HISS+SOC predicts that Cs2SnCl2I2 (I4/mmm) (+0.8% biaxial strain in the (100) plane) has an atomic volume of 43.7 Å^3/atom.
r2SCAN+D4 predicts that SiC2N4 (Pn-3m) has a calculated band gap of 4.83 eV.
PET-MAD-S 1.6 (machine-learned potential) predicts that RaSrBiAsO6 (R3) has a lowest zone-center optical phonon frequency (negative if imaginary) of 55.07 cm^-1.
rSCAN gives NaAlS2 (I-4m2) (remark: doubtful: it includes the strain energy of another functional's geometry) an E_form of -1.36 eV per atom.